compound	symmetry	case	functional	remark	result
Ca2MgSbBi	Cmc21	(010) surface, 8.7 Å film	r²SCAN	-	computed Eg (direct) 0.740 eV
PdPtSe2O6	P-1	-	mBEEF	-	me* 1.53 mₑ
Y7Ga3N2	P2/m	tin replacing gallium (SnGa) (16-fold site), 1 of 6 replaced	HSE	-	DOS near EF (about ±0.4 eV) 0.322 states/eV per atom
Co4Al3Ge	Pmmm	Mn substituting for Co (next to 8 Al), 1 in 16	r²SCAN	-	DOS near EF (about ±0.4 eV) 0.367 states/eV per atom; DOS spin polarization near EF 34.51 %; total spin magnetic moment of the cell 11.43 Bohr magnetons; largest local magnetic moment (spin contribution) 3.170 Bohr magnetons
Co3Pt2Pd2Ni	P-4m2	copper replacing palladium (CuPd), 1 of 8 replaced	r²SCAN	-	DOS near EF (about ±0.4 eV) 0.859 states/eV per atom; DOS spin polarization near EF -65.93 %; total spin magnetic moment of the cell 34.14 Bohr magnetons; largest local magnetic moment (spin contribution) 2.221 Bohr magnetons
tin disulfide (SnS2)	-	isolated sheet	LDA	-	ionization potential 6.88 eV
PbFAt	-	antimony replacing lead (SbPb) in a sheet, 1 of 8 replaced	GGA-PBEsol	doubtful	ionization potential 4.64 eV
In2Sb4S8ClF	Cm	-	LDA	-	me* 0.31 mₑ